Cd-doped layered hexagonal ZnO (4.17% of cation sites, layers held flat), fully relaxed, single Zn46Cd2O48 SQS by HSE06 on r2SCAN+rVV10 geometries (remark: not checked against measurements) -> energy relative to the wurtzite phase 131.0 meV per formula unit
reaction SiOCl(OH)(g) + e⁻ → SiCl(OH)(g) + O⁻(g) by ωB97M-V//ωB97X-D3(BJ) (remark: not checked against measurements) -> thermochemical threshold energy at 0 K 3.95 eV
bulk antipolar orthorhombic (Pbca) HfO2 by LDA on r2SCAN+rVV10 geometries (remark: not checked against measurements) -> energy relative to the bulk monoclinic (P21/c) phase 28.9 meV per cation
monoclinic ZrO2 (space group P21/c), F_O, three-coordinate oxygen site, defect charge +1 by r²SCAN -> distance from F to O (the nearest O) 2.50 Å, stretching force constant between F and O (the nearest O) 3.6 eV/Å², distance from F to O (the 2nd nearest O) 2.56 Å, stretching force constant between F and O (the 2nd nearest O) 3.2 eV/Å²
diffusion of the interstitial H along the Σ9 (221)[1-10] symmetric tilt grain boundary in CsCl-type NiAl by r²SCAN (remark: not checked against measurements) -> migration barrier (along [1-10]) 0.40 eV, migration barrier (along [11-4]) 0.71 eV, migration barrier in the easiest direction minus the bulk's -0.15 eV, migration barrier in the easiest direction minus the bulk's, plus the segregation energy -0.72 eV
Cu (space group Fm-3m), adsorbed atomic F on the (100) surface, unreconstructed, with the step along [011], on the vicinal (9 -1 1) surface with terraces 11.4 Å wide, one F per 7.6 Å of step, with F in the terrace's middle, bonded to 4 Cu of the terrace by RPBE on rescaled PBEsol geometries (remark: not checked against measurements) -> energy relative to its best terrace site 0.06 eV
4H-SiC (space group P63mc), Zr on C's site, 4H polytype, quasi-cubic (k) C site, charge +1, 1 unpaired electron, Zr relaxed off the site, no free-carrier scattering, averaged over directions by HSE06 (partly with r2SCAN force constants) + T-matrix and Boltzmann transport (remark: the same calculation in r2SCAN missed its lab check on dopants that give free carriers; the defect's scattering is probably a little low; leaves out scattering by the defect's spin or reorientation; rough, as it's largely extrapolated to long waves; from a small supercell, whose images affect the defect strongly) -> lattice thermal conductivity at 300 K (1e21 defects/cm³) 52.1 W/(m K)
isolated Ag adatom at the B-type step (triangular microfacet) on Co(0001) by transition-state theory on r2SCAN+rVV10 with RPBE's prefactor (remark: this method missed its lab check on barriers) -> rate per path of hopping along the step's foot (25 °C) 2.4e+08 s⁻¹, rate per path of hopping along the step's foot (100 °C) 1.4e+09 s⁻¹, rate per path of hopping along the step's foot (250 °C) 9.8e+09 s⁻¹, rate per path of hopping along the step's foot (400 °C) 2.9e+10 s⁻¹
bare Au(111), ordered monolayer of the phosphonic acid C12H27O3P (R-PO(OH)2 → RPO3H* + ½ H2, R = dodecyl), 3.92 molecules per nm², 2 per cell by optB88-vdW on rev-vdW-DF2 geometries (remark: not checked against measurements; without the herringbone reconstruction) -> reaction energy per molecule (from the uncoated surface and the gas, negative if favourable) -1.81 eV
SiF4 adsorbed on the Si-terminated (10-11) surface of hexagonal MoSi2 by RPBE//rev-vdW-DF2 (remark: the same calculation in rev-vdW-DF2 missed its lab check) -> adsorption energy (negative if bound) 0.08 eV, formation energy (against HF(g), SiH4(g) and H2(g)) -4.55 eV
rearranged OH-terminated amorphous Al2O3 after adsorption of 5.4 HCl/nm², reaction HCl(g) → HCl(surface, split or whole), 1.11 nm² surface cell by RPBE//r2SCAN+rVV10 (remark: not checked against measurements; a rebuilt layer, which a real surface needn't reach; one patch of a glass that a learned potential made) -> mean reaction energy (from zero up to this coverage) -0.49 eV, mean reaction energy (from 3.6 per nm² up to this coverage) -0.23 eV
Cu2 O1 (space group Pn-3m), Pd_Cu by r²SCAN (remark: the spin is unsure) -> unpaired electrons (charge +1) 0.0, unpaired electrons (charge 0) 1, unpaired electrons (charge -1) 0.0, local moment on the Pd atom (charge 0, in its PAW sphere) 0.37 μB
GaN(10-10) (clean surface), etch step *NH2 + *NH → *N + NH3(g) (NH3 forming from NH2 and a neighbouring NH; once the site has reacted with 3 HCl), 0.99 nm² surface cell by transition-state theory on r2SCAN+rVV10 (remark: not checked against measurements; the initial surface may have a lower form; the products lie above the transition state) -> log10 of the rate constant of crossing the barrier in s⁻¹ (25 °C) -38.4, log10 of the rate constant of crossing the barrier in s⁻¹ (250 °C) -15.9, log10 of the rate constant of crossing the barrier in s⁻¹ (600 °C) -3.9
rutile GeO2 (space group P42/mnm), Hf on Ge's site, charge 0, atom: Ge with 6 O at 1.86 to 1.92 Å, 2.9 Å from the defect by HSE06 ΔSCF on r2SCAN geometries (remark: such values missed their lab check) -> core-level Ge 2p binding-energy shift (relative to the perfect crystal) -0.07 eV
alpha-cristobalite SiO2 (101) surface carrying 4.9 × 10¹⁴ single silanols/cm², band of the O-H stretch of OH bonded to Hf (the 3rd highest in wavenumber of 3 such; one mode per cell) at the reacting site before the step Hf-O-H* + SiCl4 → Hf-O-SiCl3* + HCl (earlier: HfCl4 binds at O-H and loses Cl as HCl, then H2O replaces the grafted group's Cl with OH, releasing HCl (three times)), cell area 1.6 nm² by GGA-PBEsol (remark: such values missed their lab check in r2SCAN+rVV10) -> harmonic wavenumber 3709 cm-1
Ir(Me-amd) adsorbed on Ir(111), Me-amd: N,N'-dimethylacetamidinate by rev-vdW-DF2 (remark: this method missed its lab check) -> formation energy (against Ir(s), CH4(g), NH3(g) and H2(g)) 4.24 eV
MoHCp2 adsorbed on Si-terminated Mo3Si(110) by RPBE//rev-vdW-DF2 (remark: the same calculation in rev-vdW-DF2 missed its lab check) -> formation energy (against Mo(s), CH4(g) and H2(g)) 13.23 eV
gas-phase reaction SiH3(OiPr) → SiH2 + iPrOH by ωB97M-V//PBE0-D3(BJ) (remark: not checked against measurements) -> reaction enthalpy at 298 K 308.7 kJ/mol, Gibbs energy of reaction at 298 K and 1 bar 263 kJ/mol, Gibbs energy of reaction at 500 K and 1 bar 231 kJ/mol, Gibbs energy of reaction at 700 K and 1 bar 199 kJ/mol
Ca-doped polar orthorhombic ZrO2 (Pca2₁) with Ca on 3.12% of cation sites and charge-compensating vacancies on 1.56% of O sites, on a (111) polar-phase template at -1% epitaxial strain, in its own energetically favored orientation, one Zr31CaO63 quasirandom configuration by r2SCAN+rVV10 -> effective coordination number of Ca 6.0, mean bond length of Ca 2.293 Å, effective coordination number of Zr 6.7, mean bond length of Zr 2.137 Å, effective coordination number of O 3.4, mean bond length of O 2.138 Å
bare Ru(0001), reaction [C4H9S]* + MoO2Cl2 → Cl* + [C4H9S]MoO2Cl* at a full inhibitor layer of butanethiol (bound by BuSH → C4H9S* + ½ H2; 5.7 per nm²), less one molecule per cell,, 1.57 nm² cell by optB88-vdW//r2SCAN+rVV10 (remark: not checked against measurements; from a constrained structure, not a true saddle; the top may be a constrained point on the way into the layer) -> transition-state energy (relative to the separated reactants) -0.08 eV
an O vacancy near the interface of HfO2/SiO2 on Si(001), 1.1 Å into the amorphous HfO2 from interface 2, the first interface of SiO2 with HfO2, at a site bonded to 3 Hf by HSE (remark: one site in one model; a metastable level; not converged with the cell's size; a lower structure may be missing; this method missed its lab check) -> transition level above valence band of Si (+2/+1) 1.02 eV, transition level below conduction band of Si (+2/+1) 0.10 eV, transition level above valence band of amorphous SiO2 (+2/+1) 4.53 eV, transition level below conduction band of amorphous SiO2 (+2/+1) 2.94 eV, transition level above valence band of amorphous HfO2 (+2/+1) 4.22 eV, transition level below conduction band of amorphous HfO2 (+2/+1) 1.34 eV
gas-phase dissociative electron attachment e⁻ + ZnEt2 → ZnEt⁻ + C2H5 by r2SCAN-D4//ωB97X-D3(BJ) (remark: not checked against measurements) -> thermochemical threshold energy at 0 K 1.87 eV
Mo2N(001) slab (β phase, Mo/N termination) with MoNCl3 adsorbed by RPBE//rev-vdW-DF2 (remark: the same calculation in rev-vdW-DF2 missed its lab check) -> formation energy (against Mo(s), HCl(g), NH3(g) and H2(g)) -3.40 eV
Ni13Ga9 (space group C2/m), r2SCAN structure, axes b < c < a by PBEsol + Boltzmann transport with a constant mean free path (remark: not checked against measurements) -> transverse orbital magnetoresistance Δρ/ρ (averaged over three axes, with field times mean free path at 100 T nm) 3.1 %, transverse orbital magnetoresistance Δρ/ρ (averaged over three axes, with field times mean free path at 1000 T nm) 66 %, longitudinal orbital magnetoresistance Δρ/ρ (averaged over three axes, with field times mean free path at 100 T nm) 1.7 %, longitudinal orbital magnetoresistance Δρ/ρ (averaged over three axes, with field times mean free path at 1000 T nm) 27 %
hydrogen-terminated AlN(0001) surface, reaction CH3(g) + H* → CH4(g) (abstraction by a radical) at a surface Al atom, three-quarters of the surface atoms H-terminated, A = 1.00 nm² per cell by RPBE//r2SCAN+rVV10 (remark: r2SCAN+rVV10 missed its lab check on barriers) -> activation barrier (from the adsorbed state) 0.36 eV, transition-state energy (relative to the separated reactants) -0.17 eV, reverse barrier (from the adsorbed products) 0.96 eV, overall barrier (largest rise from any state to a later one, desorption included) 0.36 eV
antipolar orthorhombic (Pbca) Hf0.5Zr0.5O2 with Ca on 3.12% of the cation sites and compensating vacancies on 1.56% of the O sites, clamped to the polar phase's (001) plane at 0% biaxial strain, in its own lowest orientation, one quasi-random Zr16Hf15CaO63 cell by DFT-LDA (remark: not checked against measurements) -> energy relative to the polar Pca21 film -12.2 meV per formula unit
single Nb atom adsorbed on clean TiN(100), no reaction with the surface by r2SCAN+rVV10 (remark: this method missed its lab check) -> binding energy against the free atom (positive if bound) 3.24 eV
amorphous multicomponent oxide with In, Ga and Zn cations in a mole ratio of 5:1:3, Zn atom (bonded to 4 O and 1 H; to 5 O without the defect; 1.90 Å from the defect) at an O vacancy holding one H (charge -1; as H on metal; the missing O was bonded to 3 In and 1 Zn; nearest metals In at 1.7 Å, Zn at 2.1 Å, In at 2.5 Å, In at 2.6 Å and In at 3.4 Å) by r²SCAN (remark: not checked against measurements; a learned potential made the glass; it may ionize in a larger cell; metals trap two of the electrons, and in HSE06 such forms are almost never as stable as charge +1; without the cell's charged background, about 0.2 eV higher per unit of positive charge; with the core hole its sign may differ) -> initial-state Zn 1s binding-energy shift (relative to its element's mean in the defect-free film) -0.11 eV, initial-state Zn 1s binding-energy shift (relative to the same atom without the defect) 0.00 eV
bare Mo(110) slab, reaction [C5H13O2Si]* + Hf(NMe2)4 → NMe2* + [C5H13O2Si]Hf(NMe2)3* (Hf(NMe2)4 = tetrakis(dimethylamido)hafnium) at a full inhibitor layer of trimethoxy(propyl)silane (bound by Si(nPr)(OMe)3 → SiC5H13O2* + CH2O* + ½ H2; 2.0 per nm²), lateral cell area 1.54 nm², under 10 Pa of gas by transition-state theory on optB88-vdW//r2SCAN+rVV10 (remark: not checked against measurements; a product has no bond to the surface, and might desorb; an unconfirmed saddle; other bonds change too; with estimated vibrations) -> log10 of the net rate per site in s⁻¹, ignoring competing reactions (150 °C) -23.8, log10 of the net rate per site in s⁻¹, ignoring competing reactions (250 °C) -20.5, log10 of the net rate per site in s⁻¹, ignoring competing reactions (350 °C) -18.3
polar dissociation of an isolated InFBr molecule to InBr⁺ and F⁻ by electron impact by CCSD(T)//ωB97X-D3(BJ) (remark: not checked against measurements) -> thermochemical threshold energy at 0 K 8.64 eV
H-decorated O vacancy near the interface of amorphous SiO2 on amorphous InGaZnO4, z = 0.7 Å into amorphous InGaZnO4, with z = 0 at interface 2 by r²SCAN (remark: one site in one model; a lower structure may be missing; the passivant doesn't stay bonded at the defect; includes a wider rearrangement of the stack; its depth differs with its charge; not checked against measurements) -> binding energy (positive if bound) relative to a free H atom (Fermi level at the VBM of amorphous InGaZnO4) 4.63 eV, binding energy (positive if bound) relative to a free H atom (Fermi level at mid-gap of amorphous InGaZnO4) 3.88 eV, binding energy (positive if bound) relative to a free H atom (Fermi level at the CBM of amorphous InGaZnO4) 3.12 eV
Si(100) 2×1 with both atoms of every dimer bearing one F, etch step (*Ge)SiF3 + F2(g) → *GeF + SiF4(g) (F2 breaking the last Si-Ge back bond; once the site has reacted with 2 F2; Ge in place of two of the site's Si neighbours), 1.18 nm² surface cell by r2SCAN+rVV10 -> length of the new Ge-F bond in the product 1.78 Å